Compound, Symmetry, Case, Functional, Remark, "E_form(ε_biax = +2%) − E_form(ε_biax = 0), (001) plane, q = -3, EF = EV [meV]"
ordered Hf0.5Zr0.5O2, No. 7, "titanium substituting for hafnium adjacent to lanthanum substituting for hafnium (TiHf–LaHf), ordered alloy, ground-state structure in each charge state", HSE06, the pair may not be bound; the supercell may bias an open shell's anisotropy; it may have changed its form; not checked against measurements, -509